First-principles data

RuBa2TlO6 in C2/m, No. 12
functional: r²SCAN
6s orbital population per Tl atom (occupied states): 0.7
occupied Tl 6s band center relative to the valence band maximum: -6.61 eV
6p orbital population per Tl atom (occupied states): 0.7
occupied Tl 6p band center relative to the valence band maximum: -4.10 eV
5p orbital population per Ba atom (occupied states): 5.9
occupied Ba 5p band center relative to the valence band maximum: -10.97 eV